* ReIr5 [Cmmm, #65], biaxially strained by +1.5% in the (001) plane: hybrid DFT (HSE06) lowest optical phonon at the zone centre (negative if imaginary) 66.51 cm⁻¹
* ordered In0.2Al0.8Sb [I-4, #82]: r2SCAN+D3(BJ) theoretical smallest direct gap 1.628 eV
* K4TlF5 [I4, #79], same cell size and shape as Rb4TlF5: DFT-PBEsol lowest optical phonon at the zone centre (negative if imaginary) 32.65 cm⁻¹, mean electronic relative permittivity 2.292, long-wavelength refractive index (mean over directions) 1.514, birefringence (extraordinary less ordinary index) 0.018
* SrAu2Te2 [I4/mmm, #139]: DFT (r2SCAN) formation energy -0.62 eV per atom
* RhIn2 [P4/mmm]: DFT (r2SCAN) formation energy -0.41 eV per atom
* Nb2Pt [I4/mcm, #140], same cell size and shape as Nb2Co: DFT-PBEsol density of states within about 0.2 eV of the Fermi level 0.922 states/eV per atom, Drude plasma energy (mean over directions) 4.204 eV, Drude plasma energy (in the basal plane) 4.222 eV, Drude plasma energy (along c) 4.169 eV, resistivity times mean free path, ρλ (mean over directions) 9.524 10⁻¹⁶ Ω m², resistivity times mean free path, ρλ (in the basal plane) 9.423 10⁻¹⁶ Ω m²
* LaLuZrGa2 [I-4m2, #119], under 2 GPa pressure: DFT (r2SCAN) volume 24.2 Å³ per atom
* Sr2RuInO6 [Fm-3m, #225], same cell size and shape as Sr2RuAlO6: SevenNet-0 (machine-learned potential) (remark: without LO-TO splitting) highest zone-center phonon 972 cm⁻¹
* Zr3Au2Cd [P4/mmm, #123]: DFT (r2SCAN) theoretical band gap 0.00 eV
* CdIn2SeTe3 [P1]: PET-OMat-S+D3(BJ) (machine-learned potential) formation energy -0.37 eV per atom
* Ti2CuAg3 [P-6m2, #187], biaxially strained by -1.5% in the (11-20) plane: DFT (r2SCAN) lattice constant a 4.521 Å, lattice constant c 5.246 Å, density 8.523 g/cm³, mean distance to the nearest neighbour 2.579 Å, shortest distance from Cu to its first shell of neighbours 2.607 Å, longest distance from Cu to its first shell of neighbours 2.942 Å
* BaSrBiInS5 [Cmc21]: DFT (r2SCAN) density 4.919 g/cm³, mean distance to the nearest neighbour 2.681 Å, lattice constant a 4.109 Å, lattice constant b 18.28 Å, lattice constant c 12.75 Å, mean distance from Ba to its 8 nearest neighbours 3.277 Å